Calculated properties

We ran PET-MAD-S 1.6 (machine-learned potential) on HfTa₂NbC₄ (I4/mmm) (+0.75% biaxial strain in the (110) plane) and found that its energy relative to the unstrained structure is 2.014 meV atom⁻¹ and its average of the two in-plane principal stresses (tension taken as positive) is 3.724 GPa. When beta-gallium monoselenide (P6₃/mmc) (+1.6% biaxial strain in the (0001) plane, other dimensions held) is calculated with PET-OMat-S+D3(BJ) (machine-learned potential), the energy relative to the unstrained structure is 4.417 meV atom⁻¹ and the average of the two in-plane principal stresses (tension taken as positive) is 1.732 GPa. We ran SevenNet-0 (machine-learned potential) on Zr₃NbC₄ (R3̄m) (+2.4% uniaxial strain along [1-100]) and found that its energy relative to the unstrained structure is 7.362 meV atom⁻¹ and its axial stress under uniaxial loading (tensile positive) is 7.830 GPa. We ran PBEsol on K₁₀N₃I (P6̄m2) (+3.6% uniaxial strain along [0001], other dimensions held) and found that its energy relative to the unstrained structure is 3.756 meV atom⁻¹ and its axial stress under uniaxial loading (tensile positive) is 0.845 GPa.